Calculated properties

Crystal, System, Theory, Remark, Result
gaseous Ti(tBu)(OMe)3, name: (tert-butyl)trimethoxotitanium, G0W0@ωB97X-D3(BJ)//ωB97X-D3(BJ), not checked against measurements, "binding energy of occupied level 13 (counted from the highest, with levels of like energy grouped) 15.4 eV; binding energy of occupied level 14 (counted from the highest, with levels of like energy grouped) 15.4 eV; binding energy of occupied level 15 (counted from the highest, with levels of like energy grouped) 15.6 eV; binding energy of occupied level 16 (counted from the highest, with levels of like energy grouped) 17.4 eV; binding energy of occupied level 17 (counted from the highest, with levels of like energy grouped) 21.8 eV; binding energy of occupied level 18 (counted from the highest, with levels of like energy grouped) 21.9 eV"
gaseous FeCp(CO)2, name: dicarbonyl(cyclopentadienyl)iron, G0W0@ωB97X-D3(BJ)//ωB97X-D3(BJ), not checked against measurements, "binding energy of occupied level 13 (counted from the highest, with levels of like energy grouped) 14.3 eV; binding energy of occupied level 14 (counted from the highest, with levels of like energy grouped) 14.5 eV; binding energy of occupied level 15 (counted from the highest, with levels of like energy grouped) 14.5 eV; binding energy of occupied level 16 (counted from the highest, with levels of like energy grouped) 15.3 eV; binding energy of occupied level 17 (counted from the highest, with levels of like energy grouped) 15.7 eV; binding energy of occupied level 18 (counted from the highest, with levels of like energy grouped) 17.9 eV"
gaseous Ta(CF3)Cl4, name: tetrachloro(trifluoromethyl)tantalum, G0W0@ωB97X-D3(BJ)//ωB97X-D3(BJ), not checked against measurements, "binding energy of occupied level 13 (counted from the highest, with levels of like energy grouped) 15.7 eV; binding energy of occupied level 14 (counted from the highest, with levels of like energy grouped) 15.8 eV; binding energy of occupied level 15 (counted from the highest, with levels of like energy grouped) 16.8 eV; binding energy of occupied level 16 (counted from the highest, with levels of like energy grouped) 19.2 eV; binding energy of occupied level 17 (counted from the highest, with levels of like energy grouped) 19.9 eV; binding energy of occupied level 18 (counted from the highest, with levels of like energy grouped) 23.2 eV"
gaseous GaFBr, name: bromofluorogallium, G0W0@ωB97X-D3(BJ)//ωB97X-D3(BJ), not checked against measurements, "binding energy of occupied level 13 (counted from the highest, with levels of like energy grouped) 35.4 eV"